DFT results

When the reaction B(C2H5)3(g) + H* → B(C2H5)2* + C2H6(g) (exchange with a surface group; the molecule's C atom bonds to the surface group's H atom, and the rest of the molecule stays on the surface) at a surface N atom on hydrogen-covered GaN(000-1) (θ(H) = 3/4, in-plane cell area 1.05 nm²) is calculated with r2SCAN+rVV10, the d(C–H) at the TS (bond formed) is 1.39 Å, the TS bond length of the B–C bond that is cleaved is 1.81 Å, the TS bond length of the N–H bond that is cleaved is 1.39 Å and the lower bound on ν‡ (imaginary mode, absolute value) is 1179 1/cm.